YRh3P (I4mm), Co substituting for Rh (12-fold site), 1 in 15
functional: DFT-r2SCAN
density of states within about 0.4 eV of the Fermi energy: 0.614 states/eV per atom

tetragonal CdSn₄Se₅ (I4/m), (100) slab, 18.6 Å slab
functional: sX-LDA
remark: doubtful: the cells may differ in a second way, such as a distortion that only some of them made, so their differences needn't come from the stated change
computed band gap E_g: 0.82 eV

hexagonal La₂CrAl₃ (P6₃/mmc)
functional: DFT-r2SCAN
net spin moment: 0.56 μ_B/atom

tetragonal V₈Pd (I4/mmm)
functional: MACE-MPA-0 (machine-learned potential)
Hill-averaged shear modulus G_H: 50.54 GPa
Young's modulus (Voigt–Reuss–Hill average): 139.1 GPa
elastic stiffness constant C11: 278.8 GPa
elastic stiffness constant C12: 146.1 GPa
elastic stiffness constant C13: 143.8 GPa
elastic stiffness constant C33: 261.6 GPa

tetragonal RbMgBi (P4/nmm), (100) slab, 12.4 Å slab
functional: DFT-HSE06
surface energy γ: 0.37 J/m2

hexagonal RhAl₂ (P-62m), (10-10) slab, 12.3 Å slab
functional: DFT-HSE06
remark: doubtful: it includes the strain energy of another functional's geometry
surface energy γ: 1.89 J/m2

orthorhombic Na₅MoNO₄ (Cmcm), S at the N position (SN), sublattice concentration 1/4
functional: mBEEF
net spin magnetization integrated over the cell: 1.001 μ_B

orthorhombic Zn₆S₅Se (C222), Ag at the Zn position (AgZn) (next to 4 S), sublattice concentration 1/12
functional: DFT-HSE06
remark: doubtful: a missing or small moment may come from starting with too little spin, or none
computed widest band gap in the vicinity of the Fermi level: 2.706 eV
net spin magnetization integrated over the cell: 0.000 μ_B
maximum site-projected spin moment: 0.000 μ_B

SrGaSi (I41md)
functional: AM05
density of states within about 0.4 eV of the Fermi energy: 0.432 states/eV per atom

monoclinic HfNbCuSi₂ (C2/m)
functional: DFT-r2SCAN
density of states within about 0.4 eV of the Fermi energy: 0.256 states/eV per atom

monoclinic Sc₃PTe (P2₁/m), (010) slab, 5.8 Å slab
functional: DFT-r2SCAN
work function: 3.26 eV

MgRh4Zn2In (P4/mmm), Cd substituting for Mg, 1 in 4
functional: SevenNet-0 (machine-learned potential)
energy of substitution: 1.11 eV

rhombohedral NbMo₃ (R-3m), (0001) slab, 5.5 Å slab
functional: DFT-r2SCAN
surface energy γ: 3.16 J/m2

orthorhombic Hf₃AlC (Cmcm)
functional: DFT-HSE06
density of states within about 0.4 eV of the Fermi energy: 0.405 states/eV per atom

monoclinic Y₂Sc₃InN₆ (Pm), neutral In-on-Sc antisite defect (InSc) (site 2 of 3), 24-site supercell
functional: r2SCANh
computed widest band gap in the vicinity of the Fermi level: 1.841 eV
computed energy separation between the highest filled and lowest empty states: 1.841 eV

Ag5Al3 (C2/m)
functional: mBEEF
density of states within about 0.4 eV of the Fermi energy: 0.240 states/eV per atom